DFT results

orthorhombic Mg2Pd5Sn intermetallic [Pbam] / r²SCAN / total magnetic moment per atom 0.00 μB/atom
tetragonal palladium indium arsenide (Pd5InAs) [P4/mmm], (112) slab / r²SCAN (remark: on (112), with the saddle 0.71 eV below the gas) / dissociative adsorption barrier of gas-phase H2S (r2SCAN) 0.00 eV
cubic ScNbRu2 intermetallic [Fm-3m] / r²SCAN / cell volume per atom 15.9 Å³/atom
orthorhombic barium holmium oxide (BaHo2O4) [Pnma] / HSE06 with spin-orbit coupling where it matters, at 300 K (remark: without spin-orbit coupling) / HSE06 electron DOS mass 0.67 m_e